Computed values

According to DFT-PBE, ordered Ge0.25Si0.75 (Cm, monoclinic) (ε_[001] = +1%, uniaxial) has a directionally averaged hole effective mass (harmonic mean) of 0.258 m₀, an E_strained − E_unstrained of 0.857 meV atom⁻¹ and a σ (uniaxial, tension positive) of 1.177 GPa. According to DFT-PBE, Cu2InGaO4 (P-3m1) (remark: doubtful) has a directionally averaged hole effective mass (harmonic mean) of 3.073 m₀.